DFT results

compound; case; theory; remark; ¹⁷O quadrupole coupling C_Q (eQV_zz/h) [MHz]
amorphous InGaZnO₄ with a low mass density of 5.24 g cm⁻³; "O atom (bonded to 1 In, 1 Ga and 1 Zn; 3.22 Å from the defect) at interstitial H (charge -1; as H on metal; nearest metals In at 1.8 Å, In at 2.8 Å, Ga at 3.0 Å, Zn at 3.2 Å and In at 3.3 Å)"; HSE06 on r2SCAN geometries; "such values missed their lab check; a learned potential made the glass; usually not the lowest form at this charge; includes a lasting rearrangement of the glass"; 5.86